## clean MgO(100) surface, one impact of a neutral 25 eV H atom, incident along the normal, aimed at a point 0.1 Å from the highest Mg atom, on a line that passes 0.10 Å from Mg at the top and 0.09 Å from O 2.1 Å below the top, slab at 0 K, at the moment of the greatest force on the projectile
DFT-r2SCAN results
remark: not checked against measurements; the pseudopotentials make the closest collision's repulsion too high; one trajectory, not a mean
potential energy change ΔE_pot from the resting slab and far-off projectile: 23.61 eV

## Mo(110), with half a layer of O in threefold hollows (2×1), one impact of a neutral 50 eV Ar atom, incident at 55° from the normal, on a line that passes 1.28 Å from O 1.1 Å above the top and 1.56 Å from Mo at the top, slab at 0 K, at the moment of the greatest force on the projectile
PBEsol on r2SCAN geometries results
remark: not checked against measurements; one trajectory, not a mean
potential energy change ΔE_pot from the resting slab and far-off projectile: 10.83 eV

## initially bare Si(100), with buckled dimers (p(2×2)), after adding 8.5 F per nm², one impact of a neutral 25 eV Ar atom, incident along the normal, aimed at a point 0.1 Å from the highest Si atom, on a line that passes 0.78 Å from F 1.4 Å above the top and 0.10 Å from Si at the top, slab at 0 K, at the moment of the greatest force on the projectile
r2SCAN+rVV10 on r2SCAN geometries results
remark: not checked against measurements; one trajectory, not a mean
potential energy change ΔE_pot from the resting slab and far-off projectile: 7.41 eV

## Ge(100)-(2×1), with one Cl on each dimer atom, one impact of a neutral 25 eV Ar atom, incident along the normal, aimed at a point 0.1 Å from the highest atom, which is Cl, on a line that passes 0.10 Å from Cl 2.0 Å above the top and 0.69 Å from Ge at the top, slab at 0 K, at the moment of the greatest force on the projectile
r2SCAN+rVV10 on r2SCAN geometries results
remark: not checked against measurements; one trajectory, not a mean
potential energy change ΔE_pot from the resting slab and far-off projectile: 14.04 eV

## bare Cu(111) plus 9.1 Cl/nm², one impact of a neutral 15 eV Ar atom, incident along the normal, aimed at a point 0.1 Å from the highest Cu atom, on a line that passes 1.83 Å from Cl 1.6 Å above the top and 1.97 Å from Cl 1.6 Å above the top, slab at 0 K, at the moment of the greatest force on the projectile
DFT-r2SCAN results
remark: not checked against measurements; one trajectory, not a mean
potential energy change ΔE_pot from the resting slab and far-off projectile: 7.18 eV

## β-Si3N4(0001) with a density of 6.0 nm⁻² F and 6.0 nm⁻² NH, one impact of a neutral 25 eV Ar atom, incident along the normal, aimed at a point 0.1 Å from the highest Si atom, on a line that passes 0.93 Å from F 1.1 Å above the top and 0.10 Å from Si 0.1 Å below the top, slab at 0 K, at the moment of the greatest force on the projectile
r2SCAN+rVV10 on r2SCAN geometries results
remark: not checked against measurements; one trajectory, not a mean
potential energy change ΔE_pot from the resting slab and far-off projectile: 6.65 eV

## single free-standing layer of hexagonal BN, one impact of a neutral 50 eV Ar atom, incident along the normal, aimed at a point 0.1 Å from the highest B atom, on a line that passes 0.10 Å from B at the top and 1.38 Å from N at the top, slab at 0 K, at the moment of the greatest force on the projectile
PBEsol on r2SCAN geometries results
remark: not checked against measurements; one trajectory, not a mean
potential energy change ΔE_pot from the resting slab and far-off projectile: 20.73 eV

## fluorinated monoclinic HfO2(-111) surface with 18.3 F atoms per nm², one impact of a neutral 50 eV Xe atom, incident along the normal, aimed at a point 0.1 Å from the highest Hf atom, on a line that passes 0.54 Å from F 1.8 Å above the top and 0.10 Å from Hf at the top, slab at 0 K, at the moment of the greatest force on the projectile
r2SCAN+rVV10 on r2SCAN geometries results
remark: not checked against measurements; one trajectory, not a mean
potential energy change ΔE_pot from the resting slab and far-off projectile: 18.98 eV

## rearranged amorphous Al2O3 with F, one impact of a neutral 25 eV Ar atom, incident along the normal, aimed at a point 0.1 Å from the highest atom, which is F, on a line that passes 0.07 Å from F 1.3 Å above the top and 0.98 Å from Al at the top, slab at 0 K, at the moment of the greatest force on the projectile
r2SCAN+rVV10 on r2SCAN geometries results
remark: not checked against measurements; one trajectory, not a mean; a learned potential made the glass
potential energy change ΔE_pot from the resting slab and far-off projectile: 9.98 eV

## amorphous InGaZnO4 with no surface termination, one impact of a neutral 15 eV Ar atom, incident along the normal, aimed at a point 0.1 Å from the highest In atom, on a line that passes 1.69 Å from O at the top and 0.10 Å from In 1.2 Å below the top, slab at 0 K, at the moment of the greatest force on the projectile
r2SCAN+rVV10 on r2SCAN geometries results
remark: not checked against measurements; one trajectory, not a mean; a learned potential made the glass
potential energy change ΔE_pot from the resting slab and far-off projectile: 10.58 eV

## rearranged amorphous SiO2 with F, one impact of a neutral 25 eV H atom, incident along the normal, on a line that passes 0.56 Å from F 1.4 Å below the top and 0.92 Å from Si 2.3 Å below the top, slab at 0 K, at the moment of the greatest force on the projectile
r2SCAN+rVV10 on r2SCAN geometries results
remark: not checked against measurements; one trajectory, not a mean; a learned potential made the glass
potential energy change ΔE_pot from the resting slab and far-off projectile: 20.16 eV

## bare Ru(0001), one impact of a neutral 15 eV Ar atom, incident along the normal, on a line that passes 0.77 Å from Ru at the top and 1.30 Å from Ru 2.0 Å below the top, slab at 0 K, at the moment of the greatest force on the projectile
r2SCAN+rVV10 on r2SCAN geometries results
remark: not checked against measurements; one trajectory, not a mean
potential energy change ΔE_pot from the resting slab and far-off projectile: 9.83 eV

## bare TiN(100), one impact of a neutral 50 eV Ar atom, incident at 55° from the normal, on a line that passes 1.00 Å from N at the top and 0.68 Å from Ti 0.2 Å below the top, slab at 0 K, at the moment of the greatest force on the projectile
RPBE on r2SCAN geometries results
remark: not checked against measurements; one trajectory, not a mean
potential energy change ΔE_pot from the resting slab and far-off projectile: 18.94 eV